DFT results

The (100) surface of TaNbN2 (Imm2) (7.2 Å film) was studied in SevenNet-0 (machine-learned potential), where its surface formation energy equals 2.37 J/m^2. The (110) surface of antifluorite Na2S (Fm-3m) (11.6 Å film) was studied in revPBE+D3 (remark: doubtful: it includes the strain energy of another functional's geometry), where its surface formation energy equals 0.60 J/m^2. The (010) surface of Rb2Pd3Se4 (Fddd) (11.1 Å film) was studied in DFT (PBE) (remark: doubtful: it includes the strain energy of another functional's geometry), where its surface formation energy equals 0.70 J/m^2. Within DFT (PBE), a (0 0 1)-oriented surface of cerussite (lead carbonate) (4.3 Å film) is found to have a surface formation energy of 0.22 J/m^2. The (110) surface of fluorite-type LaH2 (Fm-3m) (5.9 Å film) was studied in DFT (PBE) (remark: doubtful: it includes the strain energy of another functional's geometry), where its surface formation energy equals 0.86 J/m^2. Within r2SCAN meta-GGA, a (1 1 1)-oriented surface of NiAg3 intermetallic (Pm-3m) (9.0 Å film) (remark: doubtful: it includes the strain energy of another functional's geometry) is found to have a surface formation energy of 1.06 J/m^2. The (100) surface of rutile VO2 (P42/mnm) (6.8 Å film) was studied in DFT (PBEsol), where its surface formation energy equals 0.78 J/m^2. Within DFT (PBEsol), the (10-10) surface of NiAs-type MoN (P63/mmc) (10.0 Å film) is found to have a surface formation energy of 1.66 J/m^2. The (001) surface of Fe (Fd-3m) (4.4 Å film) was studied in MEAM (force field), where its surface formation energy equals 2.37 J/m^2. As measured, Fe (phase not stated) has a mean surface energy of 1.95 J/m² (crystal-vapor). rock salt titanium nitride(1 1 0) surface (Fm-3m) (4.5 Å film) was studied in DFT (PBE) (remark: doubtful: it includes the strain energy of another functional's geometry), where its surface formation energy equals 2.82 J/m^2. Within PET-OMat-S (machine-learned potential), a (1 0 1)-oriented surface of Hf2Ga intermetallic (I4/mcm) (10.4 Å film) is found to have a surface formation energy of 1.78 J/m^2. Within RPBE, a (1 0 1)-oriented surface of Zr2Si (dizirconium silicide) (I4/mcm) (6.2 Å film) (remark: doubtful: it includes the strain energy of another functional's geometry) is found to have a surface formation energy of 1.81 J/m^2. A (0001)-oriented surface of Au2Cu intermetallic (P-3m1) (13.4 Å film) was studied in DFT-LDA, where its surface formation energy equals 0.97 J/m^2. tetragonal strontium titanate(1 0 0) surface (8.2 Å film) was studied in DFT (PBE) (remark: doubtful: it includes the strain energy of another functional's geometry), where its surface formation energy equals 0.96 J/m^2. AlBN2(11-20) surface (P3m1) (7.1 Å film) was studied in WC (remark: doubtful: it includes the strain energy of another functional's geometry), where its surface formation energy equals 1.13 J/m^2. CuPt-ordered InGaSb2(11-20) surface (4.5 Å film) was studied in PET-MAD-S 1.6 (machine-learned potential), where its surface formation energy equals 0.41 J/m^2. Within PET-OMat-S (machine-learned potential), a (11-20)-oriented surface of Ga2AlAs3 (gallium aluminum arsenide) (P3m1) (6.0 Å film) is found to have a surface formation energy of 0.64 J/m^2. Within PET-OMat-S (machine-learned potential), rock salt manganese(II) oxide(1 1 0) surface (9.4 Å film) (remark: not the ground state) is found to have a surface formation energy of 1.35 J/m^2. The (010) surface of TiGeO4 (Cmmm) (13.0 Å film) was studied in rigid-ion Morse (force field), where its surface formation energy equals 1.71 J/m^2. A (1 1 0)-oriented surface of CuSn4 intermetallic (Ccce) (11.3 Å film) was studied in r2SCAN meta-GGA (remark: doubtful: it includes the strain energy of another functional's geometry), where its surface formation energy equals 0.43 J/m^2. fluorite-type AuIn2(1 1 0) surface (11.5 Å film) was studied in DFT (PBE) (remark: doubtful: it includes the strain energy of another functional's geometry), where its surface formation energy equals 0.55 J/m^2. The (100) surface of CsCNS (Pnma) (4.1 Å film) was studied in DFT (PBEsol) (remark: doubtful: it includes the strain energy of another functional's geometry), where its surface formation energy equals 0.10 J/m^2. Within SCAN, a (1 1 0)-oriented surface of W (tungsten) (Im-3m) (11.2 Å film) (remark: doubtful: it includes the strain energy of another functional's geometry) is found to have a surface formation energy of 3.60 J/m^2. As measured, W (Im-3m) has a mean surface energy of 2.8 J/m² (solid-vapor surface). Within PET-OMat-S+D3(BJ) (machine-learned potential), GaAlB2N4(0 1 0) surface (Cm) (4.2 Å film) is found to have a surface formation energy of 1.76 J/m^2.